DFT results

LAK gives GaVO4 [C2/m] a computed bandgap energy of 2.61 eV. DFT (LDA) predicts that rhombohedral ordered In0.4Al0.6P [R3m] has a computed bandgap energy of 1.03 eV. DFT-HSE06 gives triclinic YCuW2O8 [P-1] a computed bandgap energy of 2.49 eV. DFT-HSE06 predicts that monoclinic Ca8Te3SeCl8 [C2/m] has a computed bandgap energy of 2.48 eV. TM gives cubic krypton [Im-3m] a computed bandgap energy of 7.35 eV. Experimentally, Kr (solid, Fm-3m) has a band gap of 11.6 eV (single crystal). DFT-HSE06 gives rhombohedral Hf2NbMo3 [R-3m] (under biaxial strain of +1% in the (0001) plane) a computed bandgap energy of 0.00 eV. DFT-r2SCAN predicts that monoclinic Zr2Hf2Ge3 [C2/m] (at the lattice parameters of Zr2Ti2Ge3) has a computed bandgap energy of 0.00 eV. SOGGA predicts that monoclinic C26H12Br4GaS14 [P21/m] (under biaxial strain of -0.8% in the (001) plane) has a computed bandgap energy of 0.00 eV. GW (G0W0@HSE06) predicts that orthorhombic ordered Ga0.75Al0.25P0.25As0.75 [Pmm2] (at the lattice parameters of Ga3AlPSb3) has a computed bandgap energy of 0.70 eV. PBE0 predicts that monoclinic ordered HgS0.6Se0.4 [Cm] (+2.4% strain along [010], no Poisson relaxation) has a computed bandgap energy of 0.61 eV. DFT-r2SCAN gives monoclinic iron(III) phosphate [C2] a computed bandgap energy of 2.65 eV. MS1 gives L12 FePd3 (antiferromagnetic order between adjacent (111) planes) a computed bandgap energy of 0.00 eV. Measurements on FePd3 (Pm-3m) find a band gap of 0 eV (a metal, no gap). HSE12 predicts that monoclinic Ca5MgTe5S [Cm] has a computed bandgap energy of 2.65 eV. r2SCAN+D3(BJ) gives rhombohedral Al6Pb5 [R-3c] a computed bandgap energy of 0.00 eV. DFT-HSE06 gives tetragonal magnesium germanide [P4/nmm] a computed bandgap energy of 0.00 eV. As measured, Mg2Ge (cubic, Fm-3m) has a band gap of 0.55 eV. DFT-HSE06 predicts that tetragonal ordered CaAl0.5Ga0.5N [I-4m2] has a computed bandgap energy of 0.00 eV. DFT-HSE06 predicts that tetragonal Gd2Zn2In [P4/mbm] (at the lattice parameters of Gd2Cu2In) has a computed bandgap energy of 0.00 eV. HSE03 predicts that monoclinic C4H9PO4S [Pc] has a computed bandgap energy of 5.06 eV. r2SCAN+rVV10 predicts that monoclinic ThZrTiO6 [Cm] (+1.6% strain along [100], no Poisson relaxation) has a computed bandgap energy of 3.65 eV. DD-RSH-CAM gives C14H18Au2Cl4N2 [C2/m] a computed bandgap energy of 3.94 eV. HSE03 gives tetragonal CoPtNi2Al4 [P4mm] a computed bandgap energy of 0.00 eV. r2SCAN+D3(BJ) gives hexagonal ordered TiSe1.5Te0.5 [P-6m2] (uniaxial [0001] strain of -1.2%) a computed bandgap energy of 0.00 eV. HSE06+D3(BJ) gives trigonal TaW3S5Te3 [P3m1] a computed bandgap energy of 0.00 eV. HSE12s predicts that monoclinic Co2CuSn4 [C2/m] has a computed bandgap energy of 0.00 eV.